DFT results

Al1 O6 Sc1 Ti2 (R3, #146) was studied in MS0, where its net magnetic moment equals 0.20 μB per atom.